Calculated properties

We ran r2SCAN+rVV10 on a single Zr adatom on Rh(110) (remark: this method missed its lab check on metal adatoms; the adatom is metastable, as it's lower once it enters or rearranges the surface; the slab's magnetism may be an artefact) and found that its adsorption energy from the free atom (negative if bound) is -7.865 eV.

When the reaction Ru(C2H5)Cp(CO)2* → Ru(C2H5)(CO)2* + (Cp)* on Ru(0001) precovered with 3.1 C2H5 per nm² (slab area 1.59 × 10⁻¹⁴ cm² per cell) is calculated with RPBE//rev-vdW-DF2 (remark: the barrier may be too high, as the path starts above the reactants' lowest state; the path may rise further; any barrier to entering the layer is left out; only an estimate, as no saddle converged), the energy of the transition state relative to the gas-phase reactant is 1.15 eV.

When the reaction O-H* + SiH(NMe2)3 → O-SiH(NMe2)2* + HNMe2 (first ligand exchange) on hydroxylated m-HfO2(-111) with 2.3 terminal and 2.3 bridging OH per nm² (simulation box cross-sectional area: 1.31 nm2) is calculated with r2SCAN+rVV10, the highest occupied level of the slab (before the step, relative to vacuum) is -7.02 eV and the lowest unoccupied level of the slab (before the step, relative to vacuum) is -2.18 eV.

When V_Al-Ge_Al in wurtzite aluminum nitride (charge 0, spin 1, about C1 symmetry, nucleus: Al with 4 N at 1.87 to 1.91 Å, 4.6 Å from the atom with the most spin) is calculated with PBEsol on HSE06 geometries (remark: the isotropic part lacks core polarization), the isotropic ²⁷Al hyperfine coupling a is -10.8 MHz and the axial ²⁷Al hyperfine coupling b (A∥ = a + 2b) is 0.45 MHz.

When Si_Ga-O_As in zinc-blende gallium arsenide [F-43m, no. 216] (charge +1, spin 1/2, about C1 symmetry, nucleus: Ga with 3 As at 2.45 to 2.48 Å, with the most spin) is calculated with r2SCAN on HSE06 geometries (remark: this charge is never the stable one), the net spin on the atom (in its Voronoi cell) is 0.389 electrons.

We ran HSE06 at r2SCAN's lattice on N_O-Al_In in bixbyite indium(III) oxide (defect charge +2, C1 point symmetry) and found that its bond length N-O (at the defect) is 1.358 Å and its mean distance from Al to 2 O neighbours (for the defect's Al) is 1.857 Å.

When initially bare 4H-SiC(11-20), after adsorbing 14.9 HCl per nm² (1.07 nm² cell) is calculated with r2SCAN+rVV10 (remark: a rebuilt layer, which a real surface needn't reach; from a provisional projection), the mean ICOHP of the intact back bonds to Si before the modification (surface C bonded to 1 H of the added atoms) is -7.80 eV and the mean ICOHP of the intact back bonds to Si after the modification (surface C bonded to 1 H of the added atoms) is -7.30 eV.

We ran LAK on r2SCAN geometries on an O atom (bonded to 4 Zn at 1.95 to 2.03 Å) (the higher in coupling of 2 such) in a-GaZnO (Ga:Zn = 1:5) (defect-free, melt-quenched sample 7) (remark: such values missed their lab check; a learned potential made the glass) and found that its quadrupole coupling C_Q of ¹⁷O is 2.75 MHz.

When Ta_Zr-N_O in baddeleyite (zirconium dioxide) (charge +1, spin 1/2, on the O site with 3 Zr at a mean 2.09 Å, about C1 symmetry, nucleus: O with 1 Ta at 1.93 Å and 2 Zr at 2.17 to 2.24 Å, 2.67 Å from the atom with the most spin) is calculated with r2SCAN on HSE06 geometries (remark: this charge is never the stable one), the quadrupole coupling eQVzz/h of ¹⁷O is -1.43 MHz and the net spin on the atom (in its Voronoi cell) is 0.063 electrons.

We ran LAK on r2SCAN geometries on substitutionally Cl-doped w-CdSe (P6₃mc), Cl_Se at 1.39% site fraction of the Se sublattice, 2.4×10²⁰ cm⁻³ (non-SOC calculation, ordered array of charge-neutral dopants, undoped r2SCAN+rVV10 cell parameters) (remark: the same calculation in HSE06 missed its lab check) and found that its optical effective mass along c (undoped host with as many electrons in rigid bands) is 0.252 m_e and its optical effective mass perpendicular to c (undoped host with as many electrons in rigid bands) is 0.278 m_e.

We ran r2SCAN+rVV10 on the band of the O-H stretch of weakly hydrogen-bonded OH bonded to Si (the higher in wavenumber of 2 such; 2 modes per cell) at the reacting site before the step O-H* + Hf(MeCp)2Me(OMe) → O-Hf(MeCp)2Me* + MeOH on OH-terminated α-cristobalite SiO2(101) with 4.9 single Si-OH groups per nm² (computational cell 1.6 nm² in area) and found that its mean length of the stretching bonds is 0.964 Å, its Cartesian force constant between the bond's two atoms (along the bond) is 48.9 eV/Å² and its hydrogen-bond length from H to O is 2.55 Å.

We ran HSE06//r2SCAN+rVV10 on the reaction HF(g) → HF(surface, split or whole) on fluorinated anatase TiO2(001) (4.7 terminal F per nm²) with 4.7 HF per nm² adsorbed on it (periodic surface cell, 1.28 nm² in area) (remark: not checked against measurements; a rebuilt layer, which a real surface needn't reach) and found that its mean reaction energy (from zero up to this coverage) is -1.00 eV and its mean reaction energy (from 3.1 per nm² up to this coverage) is -0.98 eV.

We ran r2SCAN on an additional Ar atom in a-TiSi (avg. across cells) (remark: not checked against measurements; a site's energy may be too low, if the glass itself settled; a most stable site has a host atom moved to another place, and a lower one may have been missed; a learned potential made the glass) and found that its zero-point correction to the solution energy at the most stable site (from Ar gas) is 0.04 eV.

We ran r2SCAN+rVV10 on BCl3 adsorbed on Ge(111), with one H on each top Ge atom (coverage 0.80 per nm², intact) and found that its net Bader charge on the adsorbate is -0.01 e and its vacuum level shift on adsorption is -0.04 eV.

When a neutral Al atom on In's site in (111)A-oriented InP with a clean 2×2 surface (slab model with a 1.80 nm² lateral cell) is calculated with RPBE//r2SCAN+rVV10 (remark: r2SCAN+rVV10 missed its lab check), the segregation energy from the fifth atomic layer to the top atomic layer (negative if favourable) is 0.35 eV and the segregation energy from the fifth atomic layer to the third atomic layer (negative if favourable) is -0.03 eV.

We ran PBEsol on rescaled r2SCAN geometries on a free-standing (111) slab, 0.49 nm thick, of cubic triniobium aluminide [Pm-3n, no. 223] (7-atomic-layer slab, Al termination on both surfaces, 300 K, current ∥ [10-1]) (remark: not checked against measurements; very sensitive to the Fermi level) and found that its ballistic conductance per width is 2.75 G₀/nm, its ballistic conductance per cross-sectional area is 0.440 ×10¹⁵ S/m², its ratio to the bulk's ballistic conductance per area is 0.443 and its ratio to the bulk's conductivity (at the same constant relaxation time) is 0.388.

We ran r2SCAN on Si_N-Ge_Si in β-silicon nitride [P6_3/m, no. 176] (charge +2, Cs symmetry, local vibrational mode: the highest of 3, mainly a stretch of N-Si) (remark: may lie within the host's longitudinal optical band) and found that its isotope shift of the harmonic wavenumber (³⁰Si in place of ²⁸Si at the defect's Si) is -4.3 cm-1.

We ran r2SCAN on a free-standing (0001) slab, 1.04 nm thick, of trigonal Al3Pt2 [P-3m1, no. 164] (10 atomic layers thick, terminated on each side by Al 0.97 Å above the next Pt plane before relaxation, current in the [11-20] direction at 300 K) (remark: not checked against measurements) and found that its ballistic conductance per width is 6.24 G₀/nm, its ballistic conductance per cross-sectional area is 0.466 ×10¹⁵ S/m², its ratio to the bulk's ballistic conductance per area is 0.963 and its ratio to the bulk's conductivity (at the same constant relaxation time) is 0.934.

When an O atom (of a hydroxyl; neighbours Ga at 1.86 Å (which has 5 O), In at 2.24 Å (6 O); H at 0.996 Å; 1.0 Å from the defect) at interstitial H (charge +1; as a hydroxyl; nearest metals Ga at 2.4 Å, In at 2.6 Å, In at 2.8 Å, In at 2.9 Å and Zn at 3.2 Å) in a-In–Ga–Zn–O with cation ratio In:Ga:Zn = 10:1:1 (broadened by 1 eV, energy scale aligned to the experimental peak of ZnO) is calculated with r2SCAN with a full core hole (remark: such values missed their lab check; a learned potential made the glass; includes a lasting rearrangement of the glass), the onset of the O K-edge absorption (where the cross-section reaches 0.25 Mb) is 533.74 eV, the centroid of the O K-edge absorption (over 528 to 548 eV) is 539.31 eV, the peak energy of the O K-edge absorption (1st of 3 peaks) is 535.5 eV, the peak energy of the O K-edge absorption (2nd of 3 peaks) is 538.6 eV and the peak energy of the O K-edge absorption (3rd of 3 peaks) is 546.1 eV.

We ran PBE0-D3(BJ)//ωB97X-D3(BJ) on the gas-phase ligand-exchange reaction Mo(CH3)2F4 + Al(CH3)3 → Mo(CH3)3F3 + Al(CH3)2F (remark: not checked against measurements) and found that its reaction enthalpy at 298 K is -66.3 kJ/mol.

When an extra O atom in amorphous TiB2 (in one cell, at the highest saddle of the easiest endless path, with nearby atoms B 1.45, Ti 1.95, Ti 2.06, Ti 2.43 Å away, without zero-point energy) is calculated with RPBE on rescaled r2SCAN geometries (remark: not checked against measurements; the glass itself settled at a site, which makes this unsure; the glass itself settled at a saddle, which makes this unsure; a most stable site has a host atom moved to another place, and a lower one may have been missed; an unconverged hop may be higher; a lower path may have been missed; for H in metallic glasses such barriers are mostly above the measured ones; a learned potential made the glass), the activation energy of diffusion is 4.37 eV.

When an unsupported (001) slab of rutile GeO2 (space group P42/mnm) containing 10 cation layers (2×2 in-plane cell, uptake of 4 H2O per face per 78 Å²) is calculated with one-shot HSE06 on r2SCAN+rVV10 orbitals and geometries (remark: not checked against measurements), the energy relative to the bulk rutile (P42/mnm) phase and free H2O at 0 K is 120.8 meV per cation.

When HI* → H* + I* on PF3-precovered Mo(110) (3.6 PF3/nm²) (slab area 1.12 × 10⁻¹⁴ cm² per cell) is calculated with rev-vdW-DF2 (remark: this method missed its lab check on clean surfaces' barriers; the saddle is mainly another motion than the bond's breaking), the activation barrier from the adsorbed reactant is 0.06 eV and the reverse activation barrier from the separately adsorbed products is 2.45 eV.

We ran ωB97X-D3(BJ) on the transition state for formation of SiH2ISiHCl2 and HI from SiH2I2 and SiH2Cl2 by homogeneous vapor-phase silylation (reaction path with 2S+1 = 1) and found that its Si-I distance (breaking bond) is 2.88 Å, its Si-I Mayer bond order (breaking bond) is 0.55, its H-Si distance (breaking bond) is 1.76 Å, its H-Si Mayer bond order (breaking bond) is 0.32, its Si-Si distance (forming bond) is 2.61 Å and its Si-Si Mayer bond order (forming bond) is 0.46.

When SiHI2 adsorbed on Si-terminated IrSi(011) (axes b < a < c) precovered with 19.1 Ir per nm² (1.57 nm² cell) is calculated with r2SCAN+rVV10//rev-vdW-DF2 (remark: the same calculation in rev-vdW-DF2 missed its lab check on clean surfaces; the surface itself rearranges; an adsorbed state may be short-lived), the formation energy (against HI(g), SiH4(g) and H2(g)) is -4.44 eV.

When O_C-Be_C in cubic carbon [Fd-3m, no. 227] (N↑ − N↓ equivalent to 1 μB at q = +1 and 0 μB at q = 0) is calculated with HSE06 (remark: such values missed their lab check), the relaxation energy (charge +1, from the geometry of charge 0) is 0.28 eV, the Huang Rhys factor (charge +1, from the geometry of charge 0) is 2.7, the effective phonon energy (charge +1, along the +1/0 configuration coordinate) is 104 meV, the relaxation energy (charge 0, from the geometry of charge +1) is 0.34 eV, the Huang Rhys factor (charge 0, from the geometry of charge +1) is 2.8 and the effective phonon energy (charge 0, along the +1/0 configuration coordinate) is 121 meV.

When the reaction Ti(N(CH3)2)2Cl2* → Ti(N(CH3)2)Cl2* + N(CH3)2* on Al-terminated Al3Ti(110) precovered with 7.1 CH3 per nm² (1.4 nm² cell) is calculated with r2SCAN+rVV10//rev-vdW-DF2 (remark: the same calculation in rev-vdW-DF2 missed its lab check on clean surfaces' barriers; the layer has a lower arrangement that the search missed; the layer rearranges into a higher form than its reference, and a lower one may exist; the search may have missed a lower arrangement of the layer; the layer is metastable; only an estimate, as no saddle converged; it binds differently on the clean surface), the energy of the transition state less that on the clean surface, both relative to the gas is 4.04 eV.

When O_P-O_P in 3C-gallium phosphide (charge -2, atom: O with 3 Ga at 1.94 to 1.99 Å, part of the defect) is calculated with PBEsol ΔSCF on r2SCAN geometries (remark: such values missed their lab check; one k-point can split like atoms by about 0.3 eV), the core-level O 1s binding-energy shift (relative to O on P's site at charge +1) is -0.93 eV.

When the transition state of the gas-phase protolysis W((CH3)3CN)2(N(CH3)2)2 + N2H4 → W((CH3)3CN)2(N(CH3)2)(NH2NH) + HN(CH3)2 (reaction path with 2S+1 = 1) is calculated with ωB97X-D3(BJ), the W-N distance (breaking bond) is 2.19 Å, the W-N Mayer bond order (breaking bond) is 0.64, the H-N distance (breaking bond) is 1.28 Å, the H-N Mayer bond order (breaking bond) is 0.48, the W-N distance (forming bond) is 2.26 Å and the W-N Mayer bond order (forming bond) is 0.65.

When H_i-Li_Ga in hexagonal gallium nitride (charge 0, spin 1/2, about Cs symmetry, nucleus: H with 1 N at 1.01 Å and 1 Li at 1.90 Å, part of the defect, 2.82 Å from the atom with the most spin) is calculated with DD-PBE0 on HSE06 geometries, the isotropic ¹H hyperfine coupling a is 0.39 MHz, the axial ¹H hyperfine coupling b (A∥ = a + 2b) is 2.99 MHz and the net spin on the atom (in its Voronoi cell) is 0.002 electrons.

When Zn on Y's site in cubic Y2O3 [Ia-3] (charge -2, spin 1/2, on the Y site with 6 O at a mean 2.28 Å, about C1 symmetry, nucleus: O with 1 Zn at 2.00 Å and 3 Y at 2.24 to 2.29 Å, 2.0 Å from the atom with the most spin) is calculated with PBEsol on HSE06 geometries (remark: this charge is never the stable one), the isotropic ¹⁷O hyperfine coupling a is -41.1 MHz, the axial ¹⁷O hyperfine coupling b (A∥ = a + 2b) is -6.79 MHz, the quadrupole coupling eQVzz/h of ¹⁷O is -2.69 MHz and the net spin on the atom (in its Voronoi cell) is 0.052 electrons.

When an O atom (neighbours Ga at 1.83 Å (which has 4 O), Ga at 1.87 Å (4 O), Zn at 2.04 Å (5 O); 2.43 Å from the defect) at interstitial H (charge -1; as H on metal; nearest metals Ga at 1.5 Å, Zn at 2.2 Å, Ga at 2.7 Å, Ga at 3.0 Å and Ga at 3.3 Å) in amorphous Ga-Zn oxide (Ga:Zn = 5:1) is calculated with LAK on r2SCAN geometries (remark: such values missed their lab check; a learned potential made the glass; usually not the lowest form at this charge; includes a lasting rearrangement of the glass; the sign means little, as η is near 1), the quadrupole coupling C_Q of ¹⁷O is 5.41 MHz and the field-gradient asymmetry η is 0.89.